Simulation summary

isolated Li atom on free-standing monolayer 1H-MoS2 stretched biaxially by 4%, with two closest-spaced S vacancies on opposite faces, at the relaxed adatom position / r²SCAN+rVV10 / Li Bader charge 0.91 e / local magnetic moment on the Li atom from Hirshfeld partitioning 0.01 Bohr magnetons / M_tot 1 Bohr magnetons / d_min(Li–S) 2.52 Å / d_min(Li–Mo) 3.01 Å
single Li atom on suspended single-layer 1T-HfSe2 with one V_Se in the top face, initial adsorption site, atom arriving from below / r²SCAN+rVV10 / Li Bader charge 0.91 e / local magnetic moment on the Li atom from Hirshfeld partitioning 0.00 Bohr magnetons / M_tot 1 Bohr magnetons / d_min(Li–Se) 2.48 Å
lone lithium adatom on suspended monolayer 1H-WS2 with one oxygen dopant replacing an S atom of the upper face, initial adsorption site, atom arriving from below / r²SCAN+rVV10 / Li Bader charge 0.91 e / d_min(Li–S) 2.38 Å / d_min(Li–W) 3.04 Å
single Li atom on suspended single-layer 1T-TiS2 with one V_S in the top face, initial adsorption site, atom arriving from below / r²SCAN+rVV10 / Li Bader charge 0.91 e / local magnetic moment on the Li atom from Hirshfeld partitioning 0.00 Bohr magnetons / M_tot 3 Bohr magnetons / d_min(Li–S) 2.37 Å
Li single atom on pristine GaSe monolayer, free-standing, at the relaxed adatom position / r²SCAN+rVV10 / Li Bader charge 0.91 e / d_min(Li–Se) 2.58 Å
single Li atom on unsupported 1H-phase WSe2 monolayer with one W atom removed, binding site reached from above the sheet / r²SCAN+rVV10 / Li Bader charge 0.89 e / local magnetic moment on the Li atom from Hirshfeld partitioning 0.00 Bohr magnetons / M_tot 1 Bohr magnetons / d_min(Li–Se) 2.38 Å
one extra Li atom in organosilicate glass (SiCOH) with a 1:1 methyl:Si ratio, charge state +1, averaged over cells / DFT (r2SCAN) (remark: the glass is a bond-switching model) / Bader charge on the lithium (Li) atom at the migration transition state 0.92 e / M_tot (migration transition state) 0 Bohr magnetons / shortest interatomic distance to Li at the migration transition state 1.91 Å / E_strain of the glass (transition state of migration) 0.68 eV
lithium interstitial in hydrogenated SiCN glass, 39 at.% hydrogen, charge state +1, ground-state site in each structural model, averaged over models / DFT (r2SCAN) (remark: the glass is a bond-switching model) / Li Bader charge 0.90 e / M_tot 0 Bohr magnetons
interstitial Li atom in porous organosilicate glass (SiCOH) with two methyls per three Si atoms, charge state +1, averaged over cells / DFT (r2SCAN) (remark: the glass is a bond-switching model) / Q_Bader(Li) at the initial minimum of the migration path 0.92 e / total magnetic moment in the initial state of migration 0 Bohr magnetons / d_min(Li–X), X = any atom, migration initial state 1.95 Å / strain energy of the glass in the initial state of migration 0.66 eV
an extra Li atom in amorphous SiO2 with one OH group to six Si, charge +1, mean over cells' lowest sites / DFT (r2SCAN) (remark: the glass is a bond-switching model) / Li Bader charge 0.92 e / M_tot 0 Bohr magnetons
added Li atom in a-SiOCN (11% H), charge state 0, averaged over cells / DFT (r2SCAN) (remark: the glass is a bond-switching model; charge or spin leaves the guest in some cells) / Q_Bader(Li) at the initial minimum of the migration path 0.91 e / total magnetic moment in the initial state of migration 1 Bohr magnetons / d_min(Li–X), X = any atom, migration initial state 1.88 Å / strain energy of the glass in the initial state of migration 3.37 eV
an extra Li atom in amorphous Si2N2O, charge +1, mean over cells / DFT (r2SCAN) (remark: a learned potential made the glass) / Bader charge on the lithium (Li) atom at the migration transition state 0.89 e / M_tot (migration transition state) 0 Bohr magnetons / shortest interatomic distance to Li at the migration transition state 1.85 Å / E_strain of the glass (transition state of migration) 0.56 eV
single Li atom on suspended single-layer 1T-HfS2 with one V_S in the top face, initial adsorption site, atom arriving from below / r²SCAN+rVV10 / Li Bader charge 0.91 e / local magnetic moment on the Li atom from Hirshfeld partitioning 0.00 Bohr magnetons / M_tot 1 Bohr magnetons / d_min(Li–S) 2.38 Å
substitutional lithium on an tantalum site in a-TaN, unweighted average over sites / DFT (r2SCAN) (remark: a learned potential made the glass) / Li Bader charge 0.88 e / Bader atomic volume of Li 3.0 Å³ / magnetic moment of Li 0.0 Bohr magnetons / nearest-neighbor distance of Li 1.96 Å
wurtzite zinc monoxide, pair made of a lithium-on-zinc substitution and a fluorine-on-oxygen substitution, charge 0, atom: Li with 3 O at 1.92 to 1.93 Å and 1 F at 2.12 Å, part of the defect / DFT (r2SCAN) / ground-state Bader charge of Li 0.86 e
indium monophosphide (space group F-43m, No. 216), Li occupying an interstitial site at an APB on the (110) plane, after a lateral shift from the ideal structure, charge state +1 / DFT (r2SCAN) / Q_Bader(Li), lowest-energy fault site 0.87 e / nearest-neighbor distance of Li at the most stable fault site 2.508 Å / lithium Bader net charge away from the fault (bulk-like site) 0.87 e / Li nearest-neighbour distance far from the fault plane 2.506 Å